Simulation summary

| formula | symmetry | theory | vibrational Helmholtz free energy at 50 K [meV atom⁻¹] | vibrational Helmholtz free energy at 100 K [meV atom⁻¹] | vibrational Helmholtz free energy at 200 K [meV atom⁻¹] | vibrational Helmholtz free energy at 298 K [meV atom⁻¹] | vibrational Helmholtz free energy at 600 K [meV atom⁻¹] | vibrational Helmholtz free energy at 1000 K [meV atom⁻¹] |
|---|---|---|---|---|---|---|---|---|
| BaAu2F8 | I422 | r2SCAN | 46 | 41 | 22 | -7 | -133 | -357 |